Simulation summary

| Compound | Space group | System | Theory | Remark | Result |
|---|---|---|---|---|---|
| α-quartz SiO2 | P3221 | Zn on Si's site, net spin 1 μB at charge +1 and 0 μB at charge 0, in a metastable form at charge +1 | HISS | it has rearranged away from the named sites; the same atoms are lower as another defect | mass-weighted displacement ΔQ between the charge states (+1/0) 9.09 amu^½ Å; largest displacement of an atom between the charge states (+1/0) 0.98 Å |
| monoclinic HfO2 | P2_1/c, no. 14 | Pb-for-Hf substitution, M_tot = 1 μ_B at q = -1, M_tot = 0 μ_B at q = -2 | r2SCAN | one charge is never the lowest (negative U) | mass-weighted displacement ΔQ between the charge states (-1/-2) 1.69 amu^½ Å; largest displacement of an atom between the charge states (-1/-2) 0.13 Å |